Computed values

compound, symmetry, system, theory, remark, result
"restructured amorphous Al₂O₃ bearing OH groups, of which 3.6 per nm² have been replaced with chlorine", -, "removal of one surface atom as AlCl3(g), periodic surface cell, 1.11 nm² in area", RPBE//r2SCAN+rVV10, "not checked against measurements; a rebuilt layer, which a real surface needn't reach; an upper bound; one patch of a glass that a learned potential made", "removal energy (at the easiest site found, with any ligands taken from the surface) 3.96 eV"
4H-carborundum, -, "H interstitial defect complexed with Cl replacing C (Hᵢ–Cl_C), 4H polytype, +2 charge state, C site with 4 Si neighbors at 1.89 Å", r2SCAN, such values missed their lab check, "initial-state C 1s binding-energy shift from the perfect crystal (mean over 2 atoms 1.9 Å from the defect's centre, the lower in value of 2 sorts there) 0.63 eV; initial-state C 1s binding-energy shift from the perfect crystal (one atom 1.9 Å from the defect's centre, the higher in value of 2 sorts there) 0.81 eV; initial-state C 1s binding-energy shift from the perfect crystal (one atom 3.6 Å from the defect's centre, the lower in value of 2 sorts there) 0.35 eV; initial-state C 1s binding-energy shift from the perfect crystal (mean over 2 atoms 3.6 Å from the defect's centre, the higher in value of 2 sorts there) 0.53 eV; initial-state C 1s binding-energy shift from the perfect crystal (mean over 4 atoms 3.7 Å from the defect's centre) 0.99 eV; initial-state C 1s binding-energy shift from the perfect crystal (one atom 4.8 Å from the defect's centre) 0.99 eV"
amorphous TiO2 with 4.1 OH per nm², -, "reaction [C6H5N]H* + Hf(NMe2)4 → [C6H5N]Hf(NMe2)3* + HNMe2 (Hf(NMe2)4 = tetrakis(dimethylamido)hafnium) at a full inhibitor layer of aniline (bound by aniline + OH* → C6H6N* + H2O; 2.7 per nm²), less one molecule per cell,, 1.46 nm² cell, gas at 10 Pa", transition-state theory on optB88-vdW//r2SCAN+rVV10, not checked against measurements; one patch of a glass that a learned potential made; with estimated vibrations, "log10 of the net rate per site in s⁻¹, ignoring competing reactions (150 °C) -5.5; log10 of the net rate per site in s⁻¹, ignoring competing reactions (250 °C) -1.9; log10 of the net rate per site in s⁻¹, ignoring competing reactions (350 °C) 0.2"
isolated neutral Cl–Se diatomic system, -, "pair energy minus the sum of the isolated-atom energies, lowest state found", scalar-relativistic PBE0, not checked against measurements, interaction energy (1.8 Å apart) -1.263 eV; interaction energy (2 Å apart) -2.687 eV
"Si(100)-(2×1), with one Cl on each dimer atom", -, "C atom (in C11H13Hf; bonded to H, 2 C and Hf; one of 10 alike) of reacted HfCp2Me2 (split into C11H13ClHf (with Cl from the slab, with no bond to the surface) and CH3 (on Si)), coverage 0.85 per nm²", r2SCAN on r2SCAN+rVV10 geometries, other products may be lower, "Bader charge of C (ground state) -0.22 e; Bader charge of C (with the core hole, counting its charge) -1.28 e; adsorbate's gain of Bader electrons with the core hole (which overstates the charge transfer) 0.12; range of the initial-state C 1s shifts over the like atoms (highest less lowest) 0.22 eV"
gas-phase dissociative electron attachment e⁻ + LaH(OMe)2 → LaH(OMe)⁻ + OCH3, -, -, CCSD(T)//ωB97X-D3(BJ), not checked against measurements, thermochemical threshold energy at 0 K 3.98 eV
niobium occupying one tungsten site in a single layer of 2H-WS₂ in vacuum with both in-plane lattice constants expanded by 4%, -, -, HSE06, "such sites, shapes and spins missed their lab check", "net spin moment (charge -1) 0.0 μB; distance from the Nb atom to its nearest neighbour, S (charge -1) 2.48 Å; Bader charge of the Nb atom (charge -1) 1.72 e"
gas-phase reaction Fe(triaz)2 → Fe(triaz) + triaz, -, "triaz: 1,3-diisopropyltriazenido", ωB97M(2)//PBE0-D3(BJ), not checked against measurements; a ground state's spin is unsure, bond dissociation enthalpy at 298 K 415.2 kJ/mol
ferroelectric orthorhombic zirconium oxide, -, Ir replacing Zr (Ir_Zr), DD-RSH-CAM, "spin-orbit coupling matters here, and is left out; less sure for a partly filled d or f shell", transition level above valence band (-1/-3) 4.55 eV; transition level below conduction band (-1/-3) 1.91 eV
phosphorus replacing one titanium atom 4.2 Å below the silicon-terminated (021) face of C49-TiSi₂, -, "axes a < c < b, P relaxes off the site", rev-vdW-DF2, this method missed its lab check on pure metals; the real surface would probably be partly covered by its own adatoms, "substitution energy (P taken from gaseous PH3 minus 3/2 H2, Ti returned to solid Ti) 3.76 eV"
bare W(110), -, "Zr atom (in C8H23N4Zr; bonded to H and 4 N, and to 2 W of the surface) of reacted Zr(NMe2)4 (split into C8H23N4Zr (on W) and H (on W)), coverage 0.88 per nm²", r2SCAN on r2SCAN+rVV10 geometries, other products may be lower, "Bader charge of Zr (ground state) 2.08 e; Bader charge of Zr (with the core hole, counting its charge) 1.74 e; adsorbate's gain of Bader electrons with the core hole (which overstates the charge transfer) 1.10"
metallic rhodium, Fm3̄m, "P interstitial defect (Pᵢ), lowest-energy site, P coordinated by 6 Rh, relative to gas-phase P2", PBEsol on rescaled r2SCAN geometries, not checked against measurements, solution energy (without zero-point energy) -0.15 eV; solution energy (with zero-point energy from r2SCAN) -0.08 eV
O-site N dopant in amorphous InGaZnO (In/Ga/Zn = 1/1/4), -, "site: O, original first shell: 3 Zn at 1.91/1.95/1.96 Å + 1 In at 2.18 Å", HISS, "a learned potential made the glass; not checked against measurements, and a related check on crystals missed; a single hole may be bound too weakly; one site in one model", transition level below conduction band (+1/0) 1.75 eV; transition level below conduction band (0/-1) 0.86 eV; transition level above valence band (+1/0) 1.52 eV; transition level above valence band (0/-1) 2.42 eV
wurtzite AlN with Sr on 4.17% of the cation sites and Si on 4.17% of the cation sites, -, "stress-free, one quasi-random Al44Sr2Si2N48 cell", LDA, the same calculation in r2SCAN+rVV10 missed its lab check, optical permittivity perpendicular to c 4.61; optical permittivity along c 4.79
acetylacetone (enol) adsorbed on amorphous SiO2 with 4.1 OH per nm², -, "adsorbed as the whole molecule, 0.69 per square nanometre", CCSD(T)-corrected RPA+rSE//r2SCAN+rVV10, "this method missed its lab check; one small patch, and a learned potential made the glass; the surface is metastable, as it has a lower form", adsorption energy (negative if bound) -1.03 eV
orthorhombic PtSi, Pnma, -, r2SCAN, not checked against measurements; the lattice has imaginary phonons at 295 K in one or more functionals, ballistic conductance per area (across the (001) plane) 0.399 ×10¹⁵ S/m²; ballistic conductance per area (across the (100) plane) 0.456 ×10¹⁵ S/m²; ballistic conductance per area (across the (010) plane) 0.430 ×10¹⁵ S/m²; ballistic conductance per area (across the (110) plane) 0.439 ×10¹⁵ S/m²; ballistic conductance per area (across the (101) plane) 0.454 ×10¹⁵ S/m²; ballistic conductance per area (across the (011) plane) 0.437 ×10¹⁵ S/m²
organosilicate glass (SiCOH) with two methyl groups to three Si (modelled as Si27C18O45H54), -, one N2 molecule, rev-vdW-DF2 on r2SCAN+rVV10 geometries, "not checked against measurements; the glass is a bond-switching model; in some cells the top is approximate, as no saddle converged, or the gas only turns or shifts at the saddle, or what the saddle joins is unconfirmed, or one of the path's saddles is unconfirmed, so the barrier may be too low", "barrier to permeation (highest point of the easiest path through the glass, relative to the free gas, median over 5 cells) 0.25 eV; barrier to diffusion (highest point of the easiest path through the glass, relative to the lowest site, median over 5 cells) 0.46 eV"
Nb4/Ru(0001), -, lowest-energy flat-lying configuration, r2SCAN+rVV10, -, shortest Nb-Nb distance within the cluster 3.00 Å; shortest distance to a surface Ru atom 2.33 Å; net Bader charge on the cluster 2.74 e; net Hirshfeld spin moment on the cluster 0.0 μB; adhesion energy against the free cluster frozen in this shape (positive if bound) 20.42 eV
wurtzite gallium(III) nitride, -, "H interstitial defect complexed with F replacing N (Hᵢ–F_N), charge +1, C1 symmetry, local vibrational mode: the 3rd highest of 4", r2SCAN, -, "harmonic wavenumber 827 cm-1; harmonic wavenumber (72-site cell, one k-point) 832 cm-1"
reaction MoH2(EtCp)2(g) + 4 CH3CH(CH3)OH(g) → Mo(s) + 4 CH3C(CH3)O(g) + 7 C2H4(g), -, -, RPBE//rev-vdW-DF2, "this method missed its lab check, putting depositions too far uphill", electronic reaction energy 3.20 eV; reaction free energy with each gas at 1 bar (200 °C) -2.53 eV; reaction free energy with each gas at 1 bar (300 °C) -3.61 eV; reaction free energy with each gas at 1 bar (400 °C) -4.68 eV
Zr4Al3, P6/mmm, interstitial Al, RPBE + defect scattering theory, not checked against measurements; a host atom left its site as it relaxed, residual resistivity in the dilute limit (averaged over directions) 47.6 μΩ cm per at.%
gas-phase dissociative electron attachment e⁻ + Zn(EtCp)2 → Zn(EtCp) + EtCp⁻, -, -, r2SCAN-D4//ωB97X-D3(BJ), not checked against measurements, thermochemical threshold energy at 0 K 0.81 eV
Ge-Si bond breaking by F⁻(aq) in SiGe modeled as a Ge(GeH₃)(SiH₃)(OH)-SiH₃ cluster, -, "adduct-free direct pathway, 1 M etchant, 3 added explicit waters", PBE0-D3(BJ)/SMD//B3LYP-D4, this method missed its lab check, "Gibbs energy of the reactant complex relative to the separated reactants (25 °C) 24.1 kJ/mol; Gibbs energy of the intermediate relative to the separated reactants (with the bond broken and a new group on the center, 25 °C) 139.3 kJ/mol; Gibbs energy of the second transition state relative to the separated reactants (H transfer, 25 °C) 137.8 kJ/mol; Gibbs energy of the product complex relative to the separated reactants (25 °C) 55.4 kJ/mol"
hafnium zirconate, P1̄, "Cu replacing Hf (Cu_Hf), ordered phase of the alloy", r2SCAN with HSE06 band edges, the carriers may be the host's own; a charge may not be stable; this method missed its lab check, highest stable charge 3 e
Al3Ti, I4/mmm, "free-standing 0.65 nm diameter [100] nanowire, D022 structure, 8 atoms per repeat, as Al6Ti2", PBEsol on rescaled r2SCAN geometries, -, largest atomic magnetic moment 0.77 μB; lowest atomic magnetic moment (negative if opposed to the largest) -0.01 μB; net sum of the atomic magnetic moments (per 8-atom cell) 0.82 μB
amorphous InGaZnO₄ (a-InGaZnO₄), -, "In atom (bonded to 5 O; 3.53 Å from the defect) at interstitial H (charge +1; as a hydroxyl; nearest metals Zn at 2.2 Å, Zn at 2.4 Å, In at 2.5 Å, Ga at 2.7 Å and Ga at 2.8 Å)", r2SCAN, "not checked against measurements; a learned potential made the glass; without the cell's charged background, about 0.2 eV higher per unit of positive charge; with the core hole its sign may differ", initial-state In 1s binding-energy shift (relative to its element's mean in the defect-free film) 0.64 eV; initial-state In 1s binding-energy shift (relative to the same atom without the defect) 0.17 eV
amorphous gallium zinc oxide with an atomic Ga:Zn ratio of 1:1, -, "O atom (neighbours Ga at 1.80 Å (which has 4 O), Ga at 1.89 Å (5 O), Ga at 1.94 Å (3 O); 3.1 Å from the defect) at an O vacancy holding one H (charge -1; as H on metal; the missing O was bonded to 2 Ga and 2 Zn; nearest metals Ga at 1.5 Å, Ga at 1.6 Å, Zn at 1.9 Å, Zn at 2.4 Å and Zn at 2.9 Å)", HSE06 ΔSCF on r2SCAN geometries, "not checked against measurements; a learned potential made the glass; metals trap two of the electrons, and in HSE06 such forms are almost never as stable as charge +1; without the cell's charged background, about 0.2 eV higher per unit of positive charge", core-level O 1s binding-energy shift (relative to its element's mean in the defect-free film) -0.70 eV
"monoclinic Ga₂O₃ (β phase, C2/m) with a substitutional H density of 6.3×10²⁰/cm³ (1.11% of the O lattice sites)", -, "neutral impurity under periodic boundary conditions, site surrounded by 3 Ga (1 being tetrahedral), site-symmetry group m (Cs), cell held at the undoped r2SCAN lattice, without spin-orbit coupling", r2SCAN, "not checked against measurements; another form is close in energy, and other methods may prefer it", shift on doping of the lowest level into which the valence band edge splits -0.173 eV; spectral weight of the lowest level into which the valence band edge splits 7 %; shift on doping of the second-lowest level into which the valence band edge splits -0.007 eV; spectral weight of the second-lowest level into which the valence band edge splits 88 %
the gas-phase dissociation FeI2(CO)2⁻ → FeI(CO)2 + I⁻, -, -, ωB97M-V//ωB97X-D3(BJ), not checked against measurements, dissociation energy at 0 K 1.95 eV
gas-phase dissociative ionization e⁻ + ZnMeCl → ZnCl⁺ + CH3 + 2 e⁻, -, -, B2GP-PLYP-D3(BJ)//ωB97X-D3(BJ), not checked against measurements, thermochemical threshold energy at 0 K 12.05 eV
gas-phase dissociation GeEt3Cl⁺ → GeEt3⁺ + Cl, -, -, ωB97M-V//ωB97X-D3(BJ), not checked against measurements, dissociation energy at 0 K 1.73 eV
(001) silicon with ZrO₂ over an interlayer of SiO₂, -, model's 6 O atoms bonded to one Si and one Zr in the amorphous SiO2 on the channel's upper face in a stack, PBEsol on HSE06 geometries, atoms' shifts narrowly missed their lab check; one small model of the interface, mean initial-state O 1s binding-energy shift (relative to the mean line inside the amorphous SiO2 on the channel's upper face) -0.51 eV; lowest initial-state O 1s binding-energy shift (relative to the mean line inside the amorphous SiO2 on the channel's upper face) -0.95 eV; highest initial-state O 1s binding-energy shift (relative to the mean line inside the amorphous SiO2 on the channel's upper face) -0.17 eV